compound	symmetry	theory	enthalpy of formation [eV/atom]
Y6Ag5Ge	Cmmm	r²SCAN	-0.42